First-principles data

Cs₂MgBr₄ in P2₁/m; r²SCAN+rVV10; CBM effective mass: 0.37 m_0